Formula; System; Method; Remark; Result
V_O + N near the interface of a-Al2O3 on a-InGaZnO4; 5.1 angstroms inside the Al2O3 (amorphous) from interface 2; DFT (r2SCAN); "one site in one model; a metastable level in HSE06; includes a wider rearrangement of the stack; an unsure charge correction; the same calculation in HSE06 missed its lab check"; (+4/+3) charge transition level above the VBM of amorphous InGaZnO4 1.01 eV
model 2 of the a-SiO2/a-InGaZnO4 interface with a nearby oxygen vacancy; 6.6 angstroms inside the InGaZnO4 (amorphous) from interface 1; HISS; "one site in one model; a metastable level in HSE06; the same calculation in HSE06 missed its lab check"; (+1/0) charge transition level above the VBM of amorphous InGaZnO4 2.46 eV